Computed values

| Formula | Case | Functional | Remark | Thermodynamic charge-state transition energy (+1/-1) measured from the valence band top of amorphous HfO$_2$ [eV] |
|---|---|---|---|---|
| interstitial-type H defect near the boundary of non-crystalline HfO$_2$ on non-crystalline SiO$_2$ | on the a-HfO$_2$ side, 4.0 Å from interface 2, bonds: 1 O at charge +1, 3 Hf at charge -1 | HISS | one site in one model; its depth differs with its charge; the same calculation in HSE06 missed its lab check | 4.62 |